{"compound": "GaAl2In2Y3N8", "space_group": "Cm", "system": "+1.2% axial strain in the [100] direction", "method": "DFT (r2SCAN)", "calculated smallest direct gap [eV]": 1.853}
{"compound": "Na2K2GeSe4", "space_group": "Fddd", "method": "DFT (PBE)", "calculated smallest direct gap [eV]": 1.468}
{"compound": "MgZnSn2O6", "space_group": "R3", "system": "at 6 GPa", "method": "HSE06@PBE", "calculated smallest direct gap [eV]": 4.097}
{"compound": "ordered AlAs0.5Sb0.5", "space_group": "P3m1", "method": "hybrid DFT (HSE06)", "calculated smallest direct gap [eV]": 0.911}
{"compound": "Al3P2As", "space_group": "P3m1", "method": "DFT (PBEsol)", "calculated smallest direct gap [eV]": 2.348}
{"compound": "CuGaSSe", "space_group": "Cc", "system": "+1.5% biaxial strain in the (001) plane, other dimensions held", "observed": "unstrained CuGaSSe (I-42d): optical gap 1.92 eV (absorption)", "method": "HSE06+D3(BJ)-ATM", "calculated smallest direct gap [eV]": 1.397}
{"compound": "CsCl-type TlI", "observed": "TlI (Cmcm): band gap 2.8 eV", "method": "HSE06@PBE", "calculated smallest direct gap [eV]": 2.353}
{"compound": "rhombohedral FeBiO3", "space_group": "R3c", "method": "SCAN", "calculated smallest direct gap [eV]": 2.013}
{"compound": "GaAlN2", "space_group": "P3m1", "method": "HSE06@PBE", "calculated smallest direct gap [eV]": 3.925}
{"compound": "C40 MoSi2", "method": "hybrid DFT (HSE06)", "calculated smallest direct gap [eV]": 1.110}
{"compound": "Zn4Se3Te", "space_group": "P3m1", "method": "r2SCAN+D3(BJ)-ATM", "calculated smallest direct gap [eV]": 1.078}
{"compound": "RbK5S6", "space_group": "Amm2", "method": "HSE06@PBE", "calculated smallest direct gap [eV]": 2.817}
{"compound": "Sn3HfO8", "space_group": "C2/m", "system": "under biaxial strain of +2.4% in the (001) plane", "method": "DFT (PBE)", "calculated smallest direct gap [eV]": 1.820}
{"compound": "AlFe2BiO6", "space_group": "R3", "method": "hybrid DFT (HSE06)", "calculated smallest direct gap [eV]": 2.683, "largest spin moment on one atom [μB]": 4.131}
{"compound": "HfSi3O8", "space_group": "Fmm2", "method": "GLLB-SC", "calculated smallest direct gap [eV]": 9.513}
{"compound": "ZrS2", "space_group": "I41/amd", "method": "HSE06@PBE", "calculated smallest direct gap [eV]": 1.875}